Calculated properties

DFT (PBEsol) predicts that the CrTh2N3(110) surface (Immm) has a surface energy of 1.7 J/m2.

r²SCAN+rVV10 gives the (101) surface of Zn3Te2Se (Cc) a surface energy of 0.5 J/m2.

DFT (PBEsol) gives the Co2Be(211) surface (I4/mcm) a surface energy of 2.8 J/m2.

r2SCAN meta-GGA predicts that the KBaNb2O6(311) surface (Fm-3m) has a surface energy of 1.2 J/m2.

r2SCAN meta-GGA gives the Ru3B(11-23) surface (R-3c) a surface energy of 1.9 J/m2.

r2SCAN meta-GGA gives the MoCo(110) surface (P4/mmm) a surface energy of 3.1 J/m2.

r²SCAN+rVV10 gives the Ni4Pd(015) surface (Immm) a surface energy of 2.2 J/m2.

r²SCAN+U predicts that the (111) surface of Mn5(HAsO4)2(AsO4)2·4H2O (C2/c) has a surface energy of 0.6 J/m2.

r²SCAN+rVV10 gives the (201) surface of Cs2TiS3 (Cmcm) a surface energy of 0.3 J/m2.

r2SCAN meta-GGA gives the PdGeF6(211) surface (Fm-3m) (remark: may be polar) a surface energy of 0.7 J/m2.

r²SCAN+rVV10 predicts that the C19N(010) surface (P-1) has a surface energy of 3.6 J/m2.

r2SCAN meta-GGA predicts that the high-temperature Na2Ti3Cl8(10-14) surface (remark: may be polar) has a surface energy of 0.3 J/m2.